DFT results

| compound | space group | system | theory | result |
|---|---|---|---|---|
| B-Ta₂O₅ | C2/c, no. 15 | +2% (100) biaxial strain | DFT (LDA) | me* 1.23 m₀ |
| barium lanthanum niobium oxide Ba₂LaNbO₆ | C2/m, no. 12 | ε_[010] = -3%, uniaxial | DFT-r2SCAN | theoretical electronic band gap 3.62 eV |
| PtCu5 | C2/m | - | DFT-r2SCAN | ρ 11.58 g cm⁻³; mean NN distance 2.515 Å; a-axis length 8.546 Å; b lattice parameter 2.704 Å; lattice parameter c 6.951 Å; angle between the a and c axes of the conventional cell 113.7 ° |
| intermetallic Ru₂CoAl | P4/mmm, no. 123 | - | DFT-PBEsol | net magnetization 0.42 μB per atom |
| NaZnPbSb | F-43m | - | vdW-DF3-opt2 | incompressibility 35 GPa |
| SrLa2HfO6 | R-3 | - | DFT-HSE06 | enthalpy of formation -3.49 eV atom⁻¹ |
| SrHF | P4/nmm | - | GAM | volume per atom 17.1 Å^3/atom |
| H2 I4 La1 Y1 | C2/m, no. 12 | - | HSE06+D3(BJ) | theoretical electronic band gap 3.61 eV |
| PrNiSi | P4/nmm | - | HISS | net magnetization 0.82 μB per atom |
| intermetallic UPd₂Sn₂ | I4/mmm, no. 139 | - | DFT-PBEsol | volume per atom 21.0 Å^3/atom |
| ruthenium telluride Ru₂Te₃ | R-3, no. 148 | - | SevenNet-0 (machine-learned potential) | volume per atom 23.0 Å^3/atom |
| WMnSe4 | C2/m | - | PBEsol+DMFT | largest local d moment surviving at long times in the paramagnet 2.807 Bohr magnetons; instantaneous d-shell moment (maximum over sites) 3.145 Bohr magnetons |
| cobalt silicide Co₃Si | P6₃/mmc, no. 194 | ε_[1-100] = +1.5%, uniaxial | DFT-r2SCAN | volume per atom 10.2 Å^3/atom |
| Bi1 Ni2 O8 Sb1 | Imm2, no. 44 | - | DFT-HSE06 | volume per atom 11.1 Å^3/atom |
| sodium barium lanthanum bromide NaBaLaBr₆ | P3, no. 143 | - | DFT-PBEsol | enthalpy of formation -2.15 eV atom⁻¹ |
| As1 Ga3 In2 P4 | Cm, no. 8 | at 4 GPa | DFT-PBEsol | me* 0.09 m₀ |